Q: What does HSEsol give for La2ScAg3 (space group P4/mmm)?
A: The calculated energy band gap is 0.0 eV.

Task: estimate the r²SCAN+D3(BJ) result for NaAlPH (space group P63mc) (at 7.5 GPa).
Answer: calculated minimum direct energy gap 3.376 eV

Task: estimate the TASK result for MnFe2Pt3 (space group P2/m) (on the lattice of MnFe2Ni3).
Answer: net spin moment 1.7 μ_B/atom

Q: What does HISS give for ordered In$_{0.6}$Ga$_{0.4}$N (space group R3m)?
A: The calculated minimum direct energy gap is 1.744 eV.

Q: What does r2SCAN meta-GGA give for Ti$_3$MoC$_3$N (space group Amm2)?
A: The dimensionless electron–phonon coupling λ$_{el}$-ph is 0.672 and the conduction-electron mean free path at 300 K is 3.582 nm.

Task: estimate the r2SCAN meta-GGA result for NaB2NbO6 (space group R-3).
Answer: frequency of the lowest Γ-point optical mode (negative values denote imaginary frequencies) 157.2 cm⁻¹, average high-frequency dielectric constant 3.567, n$_∞$ (orientational average) 1.889 and Δn (n$_e$ − n$_o$) -0.313

Q: What does DFT (PBEsol) give for A15 V$_3$Ga (at the lattice parameters of V$_3$Al) (remark: doubtful)?
A: The net spin moment is 0.0 μ_B/atom.

Q: What does OFR2 give for the strontium iron iridium selenide SrFeIrSe$_6$ (space group P312)?
A: The net spin moment is 0.2 μ_B/atom.